Within DFT-r2SCAN, B in bcc W at the Σ = 3 symmetric tilt boundary, GB plane (112), rotation axis [1-10] (most stable interstitial site, one solute atom per 0.74 nm²) (remark: this method missed its lab check) is found to have a segregation energy relative to an interstitial site in bulk W (negative = favorable segregation) of -1.70 eV.